Mn3Fe2Pt in P3m1
functional: WC
remark: not the ground state
net spin moment: 2.62 Bohr magnetons per atom

MgCdZnHgTe4 in Pmm2
functional: PBEsol
electron band mass: 0.07 m_e

Ti7W6O30 in P3, trigonal
functional: HSE06
N(E) within ~0.4 eV of EF: 0.182 states/eV per atom

C2H6Hg2O6S2 in C2/c, monoclinic, under an applied pressure of 1.5 GPa
functional: r²SCAN+D3(BJ)
remark: doubtful
mh* (harmonic average over directions): 1.199 m_e